DFT results

r2SCAN run on TlVH (space group Pmm2) finished: volume = 15 Å³ per atom
optB86b-vdW run on TiSbS3 (space group Pnma), treated as non-magnetic finished: volume = 21 Å³ per atom
r2SCAN run on NbMg3O5 (space group P-1) finished: volume = 11 Å³ per atom
r2SCAN run on CrTi3O (space group Pm-3m) finished: volume = 14 Å³ per atom
r2SCAN run on ZnBaO (space group I4/mmm) finished: volume = 19 Å³ per atom
r2SCAN run on Sr4O3 (space group Pmmm) finished: volume = 22 Å³ per atom
r2SCAN run on Al3Ni2Y (space group P6/mmm) finished: volume = 16 Å³ per atom
r2SCAN run on SnSi6 (space group P-3m1) finished: volume = 21 Å³ per atom